First-principles data

r²SCAN gives tetragonal Ca2Au2SeTeF2 in P4mm (in the Ca2Ag2SeTeF2 lattice) (remark: doubtful) an average electronic part of the relative permittivity of 7.373 and a mean long-wavelength refractive index of 2.715.
PBEsol gives monoclinic calcium tin sulfide (Ca2SnS3) in C2/c (in the Sr2SnS3 lattice) an average electronic part of the relative permittivity of 7.419 and a mean long-wavelength refractive index of 2.724.
PBEsol gives tetragonal francium tin chloride (Fr2SnCl4) in I4/mmm an average electronic part of the relative permittivity of 4.127 and a mean long-wavelength refractive index of 2.031.
N12 gives monoclinic SiC3O8 in C2 an average electronic part of the relative permittivity of 2.664 and a mean long-wavelength refractive index of 1.632.
PBEsol predicts that monoclinic strontium zinc lead telluride (Sr2ZnPbTe4) in P2/m (remark: doubtful) has an average electronic part of the relative permittivity of 11.04 and a mean long-wavelength refractive index of 3.322.
PBEsol predicts that monoclinic Na2In3Br2Cl3 in Cm has an average electronic part of the relative permittivity of 4.738 and a mean long-wavelength refractive index of 2.177.
r2SCAN+D3(BJ)-ATM gives rhombohedral potassium scandium thallium iodide (K2ScTlI6) in R3 an average electronic part of the relative permittivity of 3.810 and a mean long-wavelength refractive index of 1.952.
PBEsol gives MgZn4SeTe4 in Imm2 (remark: doubtful) an average electronic part of the relative permittivity of 8.035, an orientation-averaged phonon thermal conductivity at 300 K of 7.645 W/(m·K), an average lattice thermal conductivity of the isotopically pure crystal at 300 K of 7.863 W/(m·K) and a mean long-wavelength refractive index of 2.835.